Computed values

When Si-O bond breaking by acid hydrolysis (H3O⁺, aqueous) in the Si(OSiH3)2Cl-OSiH3 cluster model of SiO2 (plus 3 explicit H2O, etchant conc. 1 M, proceeding associatively) is calculated with ωB97M-V/SMD//B3LYP-D4 (remark: this method missed its lab check; a lower path may exist; probably too high, as the hydronium must stay beside the bond), the gas-phase electronic contribution to the activation free energy at 25 °C is 33.7 kJ mol⁻¹ and the implicit solvation contribution to the free energy barrier at 25 °C is 11.7 kJ mol⁻¹. When Mn on Ga's site next to interstitial N in wurtzite GaN (space group P63mc) (charge +1, spin 2, about Cs symmetry, nucleus: Mn with 5 N at 1.83 to 2.03 Å, part of the defect and with the most spin) is calculated with r²SCAN on HSE06 geometries (remark: a state with opposed spins is lower; not HSE06's ground state), the N↑ − N↓ in the atom's Voronoi cell is 2.989 electrons. When the solution reaction HF + SiF3(Ge(GeH3)3) → SiF4 + GeH(GeH3)3 (solvent: water) (1 M undissociated species in pure water, implicit solvent only) is calculated with ωB97M-V/C-PCM//B3LYP-D4 (remark: checked against only a few measurements), the Gibbs free energy of reaction at 25 °C is -108.5 kJ mol⁻¹. When a surface Zn atom (bonded to 5 O; 1.2 Å below the adsorbate-free surface's top heavy atom; one of 2 alike) beside intact adsorbed iPrOH on ZnO(0001) (wurtzite, hydroxylated, 5.6 bridging OH/nm²) (adsorbate coverage of 0.92 per nm²) is calculated with PBEsol ΔSCF on r²SCAN+rVV10 geometries (remark: the slab has an unscreened polarization field; the slab's own field lowers the top's lines by roughly 0.2 eV against the substrate's; at best metastable, as a reacted form is lower; a bond of the surface opens), the Zn 2p3/2 core-level shift with respect to the substrate line is -0.04 eV. When a single Zn atom adsorbed on clean InAs(110) is calculated with r²SCAN+rVV10 (remark: this method missed its lab check on barriers), the Ed (hopping, easiest direction) is 0.488 eV and the Ed (hopping, second easiest direction) is 0.793 eV. When an O atom (bonded to 2 In and 1 Ga; 3.91 Å from the defect) at interstitial H (charge +1; as a hydroxyl; nearest metals Ga at 2.2 Å, Ga at 2.4 Å, Ga at 2.5 Å, In at 2.9 Å and Ga at 3.3 Å) in In-Ga-O in the amorphous phase (In:Ga at. ratio 1:2) is calculated with LAK on r²SCAN geometries (remark: such values missed their lab check; a learned potential made the glass), the ¹⁷O quadrupole coupling constant (C_Q) is 3.65 MHz. When a Zn atom (bonded to 4 O; 2.91 Å from the defect) at an O vacancy holding one H (charge +1; as H on metal; the missing O was bonded to 1 Ga and 2 Zn; nearest metals Zn at 1.8 Å, Ga at 1.8 Å, Ga at 2.8 Å, Zn at 2.9 Å and Zn at 3.4 Å) in amorphous In-Ga-Zn oxide (In:Ga:Zn = 1:3:6) is calculated with HSE06 on r²SCAN geometries (remark: such values missed their lab check; a learned potential made the glass), the C_Q(⁶⁷Zn) is -20.3 MHz. We ran r²SCAN+rVV10 on the reaction Ga-O + H2O → Ga-OH + H-O of one molecule with one Ga-O bond in InGaZnO4 glass (at one 1.84 Å bond picked for a low transition state and for a low product, with the attacked Ga bonded to 4 O, and the leaving O to 2 Ga and 1 Zn at angles of 111° and 123° to the bond) (remark: this method missed its lab check on reaction energies; a learned potential made the glass; other bonds change too; the search is unsure in glasses with a metal; the molecule splits at another bond first; the attacked bond doesn't fully break) and found that its energy change on reaction, starting from the free gas and the gas-free glass (negative when favoured) is -0.90 eV.